{"compound": "SnWO5", "space_group": "Pm", "method": "GGA-PBEsol", "shortest center-to-vertex distance in the O coordination polyhedron [Å]": 1.799, "first-shell O bond distance (max.) [Å]": 2.168}
{"compound": "MgZn4O5", "space_group": "C2/m", "method": "r2SCAN meta-GGA", "shortest center-to-vertex distance in the O coordination polyhedron [Å]": 2.106, "first-shell O bond distance (max.) [Å]": 2.143}